First-principles data

When a neutral strontium vacancy defect in Sr2LaSbO6 in P21/c, No. 14 (40-atom cell) is calculated with DFT-r2SCAN, the mean radial displacement of the defect's first coordination shell (positive outward) is 0.245 Å and the greatest distance moved by any host atom is 0.335 Å.
We ran DFT-r2SCAN on the MgHg3S3Se (11-20) surface in R3m, No. 160 (10.4 Å film) and found that its nearest-neighbor distance averaged over all atoms is 2.496 Å, its geometric slab thickness excluding atomic radii is 9.261 Å and its closest atom–atom distance is 2.384 Å.
When the PtAu3 (11-20) surface in R-3m, No. 166 (7.1 Å film) is calculated with r²SCAN+SOC, the theoretical bandgap energy is 0.00 eV.
We ran vdW-DF2 on the Pd2Cu2InSn (100) surface in I4mm, No. 107 (3.8 Å film) (remark: doubtful: it includes the strain energy of another functional's geometry) and found that its surface energy per unit area is 0.69 J/m2.
We ran optB88-vdW on a (10-10) surface slab of Rh2In2Sn (about 8 Å thick (on the ordered crystal's own axes), with Ga for the outermost In) and found that its work function Φ is 4.64 eV.
When the (111) surface of K2VBr6 in Fm-3m (17.6 Å film) is calculated with DFT-r2SCAN, the nearest-neighbor distance averaged over all atoms is 2.719 Å, the geometric slab thickness excluding atomic radii is 14.87 Å and the closest atom–atom distance is 2.462 Å.
When Co substituting for Al in Cu3AlTe4 in P-43m (1 in 4) is calculated with DFT (LDA), the N(E) within ~0.4 eV of EF is 0.505 states/eV per atom.
We ran DFT-r2SCAN on a neutral tantalum vacancy defect in Ta3Ru in Pm-3n, No. 223 (32-atom cell) and found that its mean radial displacement of the defect's first coordination shell (positive outward) is -0.032 Å and its greatest distance moved by any host atom is 0.291 Å.
We ran DFT-HSE06 on the RhCu4Al5 (110) surface in P4/m, No. 83 (9.3 Å film) (remark: doubtful: it includes the strain energy of another functional's geometry) and found that its surface energy per unit area is 1.54 J/m2.
We ran r²SCAN+rVV10 on a calcium dopant on a magnesium site (next to 12 Mg) in Mg3Sc2Ru in P4/mmm, No. 123 (1 in 27) and found that its N(E) within ~0.4 eV of EF is 0.422 states/eV per atom.
We ran HISS on La2NiAgZn in P21/m, No. 11 and found that its N(E) within ~0.4 eV of EF is 0.595 states/eV per atom.
We ran DFT-PBEsol on the Ir8Cu (110) surface in I4/mmm, No. 139 (22.9 Å film) and found that its work function Φ is 5.68 eV.
When a lead dopant on an indium site in SrNi4In2 in I4/mcm, No. 140 (1 in 8) is calculated with rev-vdW-DF2 (remark: doubtful: it includes the strain energy of another functional's geometry), the energy of substitution is 0.74 eV.
We ran DFT-PBEsol on CuSnSb2 in I-42d, No. 122 and found that its wavenumber of the lowest-lying optical phonon at the Brillouin zone centre (negative if imaginary) is 45.66 cm-1.
We ran DFT-HSE06 on RuCo4Ni3 in Pmm2, No. 25 (remark: doubtful: it includes the strain energy of another functional's geometry) and found that its formation energy per atom is 0.03 eV atom⁻¹.
We ran DFT-PBEsol on an iodine dopant on a bromine site (next to 2 Lu) in a sheet of LuScS2Br2 (1 in 12) and found that its theoretical largest energy gap near the Fermi level is 2.100 eV and its theoretical energy gap between occupied and unoccupied states is 2.100 eV.